DFT results

With r2SCAN on HSE06 geometries, we obtain for C_Si–Ge_Si in low quartz (SiO2) (charge -1, spin 1/2, about C1 symmetry, nucleus: C with 4 O at 1.32 to 1.42 Å, part of the defect, 2.9 Å from the atom with the most spin) (remark: this charge is never the stable one) an integrated spin magnetization in the atom's Voronoi volume of 0.004 electrons.